LiLa2FeO6 (R-3), Zr substituting for La, 1 in 8 / PBEsol (remark: not the ground state) / net spin magnetisation per cell 11 μB / largest on-site spin moment 2.081 μB
monoclinic W4NbS10 (Cm) / r²SCAN+D3(BJ)+SOC / near-Fermi-level density of states (DOS, window half-width ≈ 0.4 eV) 0.213 states/eV per atom
BiInSb2Te6 (Pm), sheet, 1 layer / HSE06+D3(BJ) (remark: doubtful) / IP 5.3 eV
La2Ni4InGa3 (P-4m2), neutral Ga-on-La antisite, 30-atom cell / optPBE-vdW / near-Fermi-level density of states (DOS, window half-width ≈ 0.4 eV) 0.710 states/eV per atom
Sc3In3Ga2N8 (C2/m), S substituting for N (site 5 of 5), 1 in 24 / HSE06 (remark: doubtful: it includes the strain energy of another functional's geometry) / substitutional energy 1.6 eV
tetragonal PbMgP2 (I-42d) / r²SCAN / formation enthalpy -0.2 eV/atom
cubic NpH2 (Fm-3m), (1 1 1) surface plane, 11.8 Å thick layer / rVV10 (remark: not the ground state; doubtful: it includes the strain energy of another functional's geometry) / surface energy per unit area 1.2 J/m^2
rhombohedral HfSn2SiO6 (R3) / rVV10 / unit cell dimension a 5.167 Å / c 20.31 Å
orthorhombic Rh5Ge2Si (Pbam), (1 0 0) surface plane, 5.4 Å thick layer / rev-vdW-DF2 / work function Φ 4.8 eV
NaZnAsO4 (I-4), Hg substituting for Zn, 1 in 5 / RS-DDH / calculated widest gap in the density of states around EF 5.766 eV / calculated HOMO-LUMO energy gap ΔEHL 5.766 eV
In3Al3P5Sb (Pm), Fe substituting for Al (site 3 of 3), 1 in 6 / SevenNet-l3i5 (machine-learned potential) / substitutional energy 1.8 eV
TaNb2AlB8 (P6/mmm), V substituting for Ta, 1 in 4 / HSE06 / substitutional energy -0.1 eV